Calculated properties

[DFT (r2SCAN)] Cu6Pd5Fe (Immm), (001) face, 11.5 Å thin film: magnetic moment = 0.34 μB per atom
[PBEsol+DMFT] Co5W (P-62m): largest lasting moment of a d shell in the paramagnet = 0.345 μB, largest instantaneous moment of a d shell = 1.502 μB, mass enhancement of the quasiparticles = 1.612
[HSE12s] Cu2RbI3 (Pnma): theoretical smallest direct gap = 3.653 eV
[DFT (LDA)] Cu6Pt2Mn (C2/m), (100) face, 15.8 Å thin film (remark: not the ground state; doubtful: it includes the strain energy of another functional's geometry): surface energy = 2.46 J/m²
[EAM (force field)] Ag2Ta3 (I4/mmm) (remark: doubtful: it relaxed to a cell whose proportions differ from the given one's by over 8%): lowest optical phonon at the zone centre (negative if imaginary) = 85.29 cm⁻¹
[DFT (PBEsol)] NiPt6Co2 (Fmmm) (remark: without LO-TO splitting): highest zone-center phonon = 254 cm⁻¹
[DFT (r2SCAN)] Al3RhMg2 (P6_3/mmc), neutral Mg vacancy (V_Mg), 36-atom simulation cell, with respect to the elemental phases: formation energy = 1.79 eV
[SCAN] AlMoWTi (F-43m): density of states within about 0.4 eV of the Fermi level = 0.873 states/eV per atom
[DFT (r2SCAN)] Ni2Mo (Cmcm), (001) face, 4.2 Å thin film: theoretical band gap = 0.00 eV
[rev-vdW-DF2] Ga3InSe3S (Pm), nanosheet, 2 monolayers: electron effective mass = 0.16 electron masses
[BEEF-vdW] 2H-TaSe2 (P63/mmc), Hf substituting for Ta, 1 in 8 (remark: doubtful: the cells may differ in a second way, such as a distortion that only some of them made, so their differences needn't come from the stated change): density of states within about 0.4 eV of the Fermi level = 0.592 states/eV per atom
[DFT (r2SCAN)] V12AuGa3 (Pmmm): lattice constant a = 4.765 Å, lattice constant b = 4.783 Å, lattice constant c = 9.557 Å
[N12] Al2Co2Ir2MnHf (P-4m2), neutral Hf vacancy (V_Hf), 32-atom simulation cell, with respect to the elemental phases (remark: doubtful: it includes the strain energy of another functional's geometry): formation energy = 5.19 eV
[DFT (LDA)] OsRbCsO4 (I-4) (remark: doubtful): hole mass (harmonic mean over directions) = 9.181 m_e
[DFT (r2SCAN)] rutile TiO2 (P42/mnm), Y substituting for Ti, 1 in 8 (remark: doubtful): substitution energy = 1.84 eV
[hybrid DFT (HSE06)] MnRbSe2 (I-4m2), neutral Rb vacancy (V_Rb), 36-atom simulation cell: net spin moment of the cell = 35 μB, largest spin moment on one atom = 4.189 μB
[SevenNet-0 (machine-learned potential)] Co2La2Ge2N (C2/m), (010) face, 3.9 Å thin film: surface energy = 0.99 J/m²
[PBEsol+SOC] MnPd2O6 (P-31m): largest spin moment on one atom = 2.706 μB, largest orbital moment on one atom, in size = 0.019 μB
[hybrid DFT (HSE06)] Ti3Hf2C2N3 (C2), Ge substituting for C (next to 2 Hf and 4 Ti), 1 in 10 (remark: doubtful: it includes the strain energy of another functional's geometry): substitution energy = 4.32 eV
[DFT (PBEsol)] Ce2In, (11-20) film, about 8 Å thick: magnetic moment = 0.66 μB per atom
[r²SCAN+D3(BJ)] Al4TiGeO10 (Amm2), neutral Ti-on-Al antisite (site 2 of 2), 48-atom cell: net spin moment of the cell = 1 μB, largest spin moment on one atom = 0.459 μB
[DFT (PBEsol)] NiPtF2 (R-3m): elastic constant C33 = 5.75 GPa, elastic constant C44 = -0.12 GPa, largest spin moment on one atom = 1.618 μB
[DFT (PBEsol)] Cu4MnSc5 (P4/mmm), (110) face, 9.0 Å thin film: mean distance to the nearest neighbour = 2.611 Å, distance between the film's outermost nuclei = 7.037 Å, shortest distance between two atoms = 2.531 Å
[MS-PBEl] TiMoC (R3m), (11-20) surface, 9.1 Å film (remark: doubtful: it includes the strain energy of another functional's geometry): surface energy = 3.10 J/m²
[hybrid DFT (HSE06)] Y5Al3C4 (P4/mbm): density of states within about 0.4 eV of the Fermi level = 0.238 states/eV per atom
[DFT (PBEsol)] GaNi3Te2, Ga-site Sn (Sn_Ga) in a sheet, x_Sn = 11.1%: work function = 4.23 eV
[HSEsol] ordered Cd0.6Hg0.4Se (R3m), (11-20) face, 8.6 Å thin film: theoretical band gap = 1.69 eV
[DFT (r2SCAN)] SnGe3Si3C (Pm): energy of mixing from Ge4Si3C and Sn4Si3C in the R3m structure = -19.20 meV/atom
[PET-OMat-S (machine-learned potential)] Ca6SrBaSe8 (Imm2): shear modulus (Hill average) = 28.74 GPa, Young's modulus (Hill average) = 70.66 GPa, highest zone-centre vibration of the computed cell = 206.7 cm⁻¹, energy of mixing from BaCa3Se4 and SrCa3Se4 in the Imma structure = 4.271 meV/atom, Poisson's ratio (Hill average) = 0.230, longitudinal speed of sound in a polycrystal = 4.544 km/s
[DFT (LDA)] Zn3PtSr2Ge4 (P-4m2), neutral Zn vacancy (V_Zn) (5-fold site), 30-atom simulation cell: density of states within about 0.4 eV of the Fermi level = 0.386 states/eV per atom
[rVV10] Bi5SbS4Te5 (Cm), nanosheet, 2 monolayers: electron effective mass = 0.10 electron masses
[rev-vdW-DF2] TiNb2Ru3 (P-3m1), (11-20) surface, 8.8 Å film: theoretical band gap = 0.00 eV